{"formula": "orthorhombic Pd6TaSc", "sg": "Amm2, #38", "xc": "PET-OMat-S (machine-learned potential)", "cell volume per atom [A^3/atom]": 16}
{"formula": "Rb4CdAs2", "sg": "R-3m", "xc": "GW (G0W0 from HSE06)", "theoretical band gap E_g [eV]": 1.6}
{"formula": "monoclinic SnCdAg2TeS2Se", "sg": "Cm, #8", "case": "uniaxial [010] strain of +2.4%, laterally clamped", "xc": "HSE", "theoretical E_g (direct) [eV]": 0.800, "energy difference ΔE with respect to the unstrained lattice [meV per atom]": 3.147, "σ (uniaxial, tension positive) [GPa]": 1.621}
{"formula": "YAu2Sn", "sg": "Fm-3m", "xc": "GGA-PBEsol", "D_calc [g/cc]": 12.00, "⟨d_NN⟩ [angstrom]": 3.001, "a [angstrom]": 6.931, "⟨d_NN⟩ (Y site, 8-fold coordination) [angstrom]": 3.001}
{"formula": "monoclinic C4Se6", "sg": "P2_1/c, #14", "xc": "rVV10", "D_calc [g/cc]": 3.895, "⟨d_NN⟩ [angstrom]": 1.765, "a [angstrom]": 6.352, "lattice parameter b [angstrom]": 6.711, "unit-cell edge length c [angstrom]": 10.80, "lattice parameter β (conventional cell) [degrees]": 104.8}
{"formula": "triclinic C24H20ClNO2Se2", "sg": "P-1, #2", "xc": "rVV10", "G_VRH [GPa]": 3.35, "polycrystalline Young's modulus (Hill) [GPa]": 8.97, "ν (Hill average)": 0.340}
{"formula": "orthorhombic Al5Co6Si", "sg": "Cmmm, #65", "xc": "GGA-PBEsol", "longitudinal sound velocity v_l (polycrystalline) [km s⁻¹]": 7.001, "S-wave velocity of the polycrystalline material [km s⁻¹]": 3.687, "Debye temperature from elastic constants [K]": 550.6}
{"formula": "ScMnSe3", "sg": "Pnma", "xc": "MS1", "remark": "doubtful: it includes the strain energy of another functional's geometry", "ΔH_f [eV per atom]": -1.1}